{"compound": "W4SSe7", "space_group": "P3m1", "system": "neutral Se vacancy (site 6 of 7), 36-atom cell, from the pure elements", "method": "optB88-vdW", "remark": "doubtful: it includes the strain energy of another functional's geometry", "formation energy [eV]": 2.73}
{"compound": "monoclinic ordered Mg₀.₂₅Cd₀.₅Zn₀.₂₅O", "space_group": "Pm", "system": "neutral Zn on the Cd site (ZnCd) (site 2 of 2), relative to the pure elements, supercell of 32 atoms", "method": "PBE", "formation energy [eV]": -0.80}
{"compound": "tetragonal Th₂SbN₂", "space_group": "I4/mmm", "system": "neutral Th interstitial (Thᵢ), in-plane strain: -2% biaxial, plane: (001), cell size: 25 atoms, μi = μi(pure element)", "method": "SevenNet-0 (machine-learned potential)", "formation energy [eV]": 2.23}
{"compound": "CrO3", "space_group": "Ama2", "system": "neutral Cr vacancy, 32-atom cell, O-rich", "method": "rVV10", "formation energy [eV]": 2.02}
{"compound": "Ti2SnN3Br", "space_group": "P4/mmm", "system": "neutral N vacancy (5-fold site), 28-atom cell, from the pure elements", "method": "PBE", "remark": "doubtful: it includes the strain energy of another functional's geometry", "formation energy [eV]": 1.40}
{"compound": "HfTi2N3", "space_group": "P-3m1", "system": "neutral Hf-on-Ti antisite, 24-atom cell, from the pure elements", "method": "PET-OMat-S (machine-learned potential)", "formation energy [eV]": 0.00}
{"compound": "monoclinic NaInW₂O₈", "space_group": "P2", "system": "neutral O vacancy (VO) (site 4 of 4), relative to the pure elements, supercell of 24 atoms", "method": "LDA", "formation energy [eV]": 5.62}
{"compound": "half-Heusler CdCuSb", "system": "neutral Cd on the Cu site (CdCu), relative to the pure elements, supercell of 24 atoms", "method": "PBE", "formation energy [eV]": 0.65}
{"compound": "tetragonal TiTaCo₃Al₃", "space_group": "P-4m2", "system": "neutral Ti on the Al site (TiAl) (next to 4 Al, 4 Co and 4 Ta), relative to the pure elements, supercell of 32 atoms", "method": "PBEsol", "formation energy [eV]": 0.28}
{"compound": "rhombohedral RbBiF₆", "space_group": "R-3", "system": "neutral F interstitial (Fᵢ), in-plane strain: +2% biaxial, plane: (0001), cell size: 24 atoms, μi = μi(pure element)", "method": "PBEsol", "remark": "doubtful: it includes the strain energy of another functional's geometry", "formation energy [eV]": 0.70}
{"compound": "In2O3", "space_group": "Pbca", "system": "neutral In vacancy (site 1 of 2), 40-atom cell, O-rich", "method": "MACE-MPA-0 (machine-learned potential)", "formation energy [eV]": 3.14}
{"compound": "cubic CaHfIrZn", "space_group": "F-43m", "system": "neutral Zn on the Hf site (ZnHf), relative to the pure elements, supercell of 32 atoms", "method": "PBE", "remark": "doubtful: it includes the strain energy of another functional's geometry", "formation energy [eV]": 0.63}
{"compound": "monoclinic ordered In₀.₈Al₀.₂P", "space_group": "Cm", "system": "neutral P vacancy (VP) (site 2 of 5), relative to the pure elements, supercell of 30 atoms", "method": "PBEsol", "formation energy [eV]": 2.43}
{"compound": "PtSSe", "system": "neutral Se vacancy (VSe) in a sheet, relative to the pure elements, supercell of 36 atoms", "method": "PBE", "remark": "doubtful: it includes the strain energy of another functional's geometry", "formation energy [eV]": 1.42}
{"compound": "trigonal Cd₃Zn₃SSe₅", "space_group": "P3m1", "system": "neutral Se vacancy (VSe) (site 4 of 5), relative to the pure elements, supercell of 36 atoms", "method": "BLYP", "remark": "doubtful: it includes the strain energy of another functional's geometry", "formation energy [eV]": 0.76}
{"compound": "cubic ordered Ga₀.₂₅Sc₀.₇₅N", "space_group": "P-43m", "system": "neutral F interstitial (Fᵢ), relative to the pure elements, supercell of 32 atoms", "method": "PBE", "remark": "doubtful: it includes the strain energy of another functional's geometry", "formation energy [eV]": -1.13}
{"compound": "monoclinic ordered In₀.₅Ga₀.₅P₀.₅As₀.₅", "space_group": "Cm", "system": "neutral P on the As site (PAs) (next to 1 Ga and 3 In), relative to the pure elements, supercell of 36 atoms", "method": "r2SCAN", "remark": "doubtful: it includes the strain energy of another functional's geometry", "formation energy [eV]": 0.05}
{"compound": "Ga4AlAs5", "space_group": "Cm", "system": "neutral Ga vacancy (site 1 of 4), 30-atom cell, from the pure elements", "method": "MACE-MPA-0 (machine-learned potential)", "formation energy [eV]": 2.41}
{"compound": "TaWAs4", "space_group": "Cm", "system": "neutral As vacancy (next to 3 As, 2 Ta and 3 W), 36-atom cell, from the pure elements", "method": "PBE", "formation energy [eV]": 1.91}
{"compound": "CdSiN2", "space_group": "R3m", "system": "neutral Si interstitial, 28-atom cell, from the pure elements", "method": "PBE+D3", "remark": "doubtful: it includes the strain energy of another functional's geometry", "formation energy [eV]": -0.52}
{"compound": "orthorhombic NaLaZr₂O₆", "space_group": "Imm2", "system": "neutral La vacancy (VLa), relative to the pure elements, supercell of 40 atoms", "method": "MACE-MPA-0 (machine-learned potential)", "formation energy [eV]": 10.43}
{"compound": "tetragonal YSi₂TaO₈", "space_group": "I-4", "system": "neutral O vacancy (VO) (site 2 of 2), relative to the pure elements, supercell of 24 atoms", "method": "AM05", "remark": "doubtful: it includes the strain energy of another functional's geometry", "formation energy [eV]": 5.52}
{"compound": "orthorhombic HInO₂", "space_group": "Pmn2₁", "system": "neutral H interstitial (Hᵢ), relative to the pure elements, supercell of 32 atoms", "method": "PBEsol", "formation energy [eV]": 0.99}
{"compound": "rhombohedral ordered InP₀.₅Sb₀.₅", "space_group": "R3m", "system": "neutral Sb on the P site (SbP), relative to the pure elements, supercell of 28 atoms", "method": "PBEsol", "formation energy [eV]": 0.07}
{"compound": "trigonal Nb₄WCN₄", "space_group": "P3m1", "system": "neutral Nb vacancy (VNb) (site 2 of 4), relative to the pure elements, supercell of 40 atoms", "method": "PBEsol", "formation energy [eV]": 4.15}
{"compound": "monoclinic HfTaNb₄N₆", "space_group": "Pm", "system": "neutral N vacancy (VN) (next to 5 Nb and 1 Ta), relative to the pure elements, supercell of 24 atoms", "method": "PET-MAD-S 1.6 (machine-learned potential)", "formation energy [eV]": 1.96}
{"compound": "MgZnO2", "space_group": "P3m1", "system": "neutral Zn vacancy (site 2 of 2), 32-atom cell, from the pure elements", "method": "WC", "remark": "doubtful: it includes the strain energy of another functional's geometry", "formation energy [eV]": 5.68}
{"compound": "orthorhombic ordered Si₀.₅Ge₀.₅", "space_group": "Iba2", "system": "neutral Si vacancy (VSi), 32-atom simulation cell, Si-rich chemical potentials", "method": "PET-OMAD-S (machine-learned potential)", "formation energy [eV]": 1.18}
{"compound": "monoclinic ordered W₀.₅Mo₀.₅Te₂", "space_group": "Pm", "system": "neutral Te on the Mo site (TeMo) (site 2 of 2), relative to the pure elements, supercell of 24 atoms", "method": "rVV10", "formation energy [eV]": 2.36}
{"compound": "rhombohedral Zr₆CN₃", "space_group": "R3", "system": "neutral N vacancy (VN) (site 2 of 3), relative to the pure elements, supercell of 30 atoms", "method": "PBE", "formation energy [eV]": 3.56}
{"compound": "monoclinic ordered W₀.₅Mo₀.₅O₃", "space_group": "Pc", "system": "neutral O vacancy (VO) (site 1 of 6), relative to the pure elements, supercell of 32 atoms", "method": "PBE", "remark": "doubtful: it includes the strain energy of another functional's geometry", "formation energy [eV]": 3.86}
{"compound": "rhombohedral SiC₃", "space_group": "R3m", "system": "neutral C vacancy (VC) (next to 4 C), in-plane biaxial strain of -0.75%, (0001) orientation (pseudocubic {111}), 28-atom simulation cell, Si-rich growth conditions", "method": "WC", "remark": "doubtful: it includes the strain energy of another functional's geometry", "formation energy [eV]": 4.68}